1. PdPtTa2 (No. 65): r2SCAN+rVV10 cell volume per atom 16.0 Å^3/atom
2. TiRh2Al (Fm-3m): HSE06 cell volume per atom 13.9 Å^3/atom
3. AsCu6N (No. 225): AM05 cell volume per atom 17.8 Å^3/atom
4. Au2Se3Si (No. 9): r²SCAN cell volume per atom 25.1 Å^3/atom